{"compound": "Nb5SiAs2", "space_group": "I4/mcm", "system": "(1 0 1)-oriented surface, 11.4 Å thick film", "method": "r2SCAN+SOC", "remark": "doubtful: it includes the strain energy of another functional's geometry", "specific surface energy [J m⁻²]": 1.84}